huntite-type YSc3B4O12
functional: r2SCAN
remark: signs depend on the cell's orientation
piezo coefficient d11: 7.3 pC/N
piezo coefficient d14: -18.6 pC/N

MgV2O2F6 (P1)
functional: r2SCAN+U and HSE06
remark: signs depend on the cell's orientation
piezo coefficient d11: -3.9 pC/N
piezo coefficient d12: -2.4 pC/N
piezo coefficient d13: 1.2 pC/N
piezo coefficient d14: -8.2 pC/N
piezo coefficient d15: 2.7 pC/N
piezo coefficient d16: -2.3 pC/N